[GGA-PBEsol] tetragonal Hg2MgTe4Zn (space group I-4): V/N = 32.5 A^3/atom
[GGA-PBEsol] rhombohedral Al4Pt2V (space group R-3m), +2% [1-100] uniaxial strain (remark: not the ground state): lattice parameter c = 20.42 Å, density = 8.434 g cm⁻³, avg. NN distance rNN = 2.544 Å, shortest bond length from Pt to its first coordination sphere = 2.525 Å, longest Pt–neighbour distance in the first coordination sphere = 3.009 Å, average transverse strain = -0.527 %